## MgSc2SeS2Te (P1)
SevenNet-0 (machine-learned potential) results
incompressibility: 22 GPa

## MgHg4Se2Te3 (I-4m2)
SevenNet-0 (machine-learned potential) results
incompressibility: 36 GPa

## WSn3S5Se3 (Pm)
rVV10 results
incompressibility: 33 GPa

## AgRhCu3 (P2/m)
r2SCAN results
incompressibility: 162 GPa